Simulation summary

formula	method	result
substitutional gallium impurity at the a-Ti0.50(Si,Ge)0.50-on-Si0.5Ge0.5 contact (sample 3, atomic plane 2, Si site 2, first shell of 2 Ge and 2 Si)	r2SCAN (VASP, relaxed)	segregation energy from the bulk -0.427 eV; shift of the electron barrier 0.186 eV; volume added by the dopant -4.84 Å³
C-decorated Σ11(113) Cu GB (interstitial positions 1 and 3 occupied, 4-fold cell)	r2SCAN	segregation energy per defect -0.666 eV; boundary energy -0.147 J/m²; excess volume 0.446 Å; specific resistance 0.5335 fΩ m²
elementary zirconium diffusion step along Si⁰–Si³⁺–O in structure B of the (001)-oriented Si–SiO2 interface (entry 5 with Si–Si = 2.34 Å and Si–O–Si = 137°) strained by -1.5%	PET-MAD (a learned potential)	energy change in the hop -0.654 eV; migration barrier 0.202 eV
insertion of CF(OH) into the H3Si–SbH2 bond	CCSD(T) at the basis limit	binding energy of the complex 15.65 kJ/mol; insertion barrier 40.12 kJ/mol; reaction energy -125.08 kJ/mol
Si hopping along O-Si⁴⁺-O in amorphous SiO2, model A (around 21: Si-O-Si 125° and 130°)	HSE06	formation energy relative to the atom in crystalline Si 3.32 eV; energy change in the hop 0.412 eV; migration barrier 0.879 eV
phosphorus dopant replacing silicon at site 1 of atomic plane 3 (coordinated by 4 Si) at the interface between silicon and amorphous Co0.50Si0.50, sample 2	PET-MAD (a learned potential, unrelaxed)	segregation energy from the bulk -0.339 eV
arsenic dopant replacing silicon at film site 1, next to 1 Ti and 3 Si atoms, in sample 4 of an amorphous Ti0.50Si0.50 contact to silicon	PET-MAD (a learned potential, unrelaxed)	segregation energy from the bulk -0.357 eV
a Σ3(112) grain boundary in Mo with C in hole 1 and S for its tight atom, in a 2-fold cell	PET-MAD (a learned potential)	segregation energy per defect -0.876 eV; boundary energy -0.567 J/m²; excess volume 0.860 Å
2HF + F3Si-OSiH3 reaction	OrbMol (a learned potential, on PBE0 structures)	barrier 0.217 eV; reaction energy -0.058 eV
oxygen on a monolayer of Pt on Ir(111), after 10 L of O2 at 450 K	r2SCAN (VASP)	adsorption energy of the last O atoms -0.727 eV; mean O adsorption energy -0.66 eV
O on the Ru(0001)-supported Cu monolayer with an interlayer of Re (slab strained by +3.8%)	PET-MAD (a learned potential)	O adsorption energy at 1/4 ML -3.30 eV; O adsorption energy from 1/4 to 1/2 ML -2.17 eV; O adsorption energy from 1/2 to 1 ML -0.879 eV; upright O vibration at 1/4 ML 405 cm⁻¹
substitutional phosphorus impurity at the a-Ti0.33(Si,Ge)0.67-on-Si0.5Ge0.5 contact (sample 2, atomic plane 5, Si site 1, first shell of 2 Ge and 2 Si)	a tunnelling model on HSE06+SOC	log10 of the contact resistivity in Ω cm² -9.37
(100) twist grain boundary (Σ = 5) in copper decorated with C in void 1 and S in place of the tight-site atom	PET-MAD (a learned potential)	segregation energy per defect -0.506 eV; boundary energy 0.312 J/m²; excess volume 0.814 Å
O hopping along C(for Si²⁺)-CH2(for O)-C(for Si⁴⁺) at a Si(001)/SiO2 interface, model B (across 30: Si-O-Si 160°)	PET-MAD (a learned potential)	energy change in the hop -0.581 eV; migration barrier 2.23 eV
Σ3(112) Mo grain boundary co-doped with O at interstitial position 2 and S on the small-volume Mo site	PET-MAD (a learned potential)	segregation energy per defect -1.80 eV; excess volume 1.75 Å
Σ27(115) Rh GB with P_i in each of cavities 1 and 2	r2SCAN (our DFT code, on a learned potential's structure)	specific resistance 0.8559 fΩ m²